Computed values

When La5Zr3N8 [R-3m] is calculated with DFT (r2SCAN), the cell volume per atom is 15.6 Å^3/atom.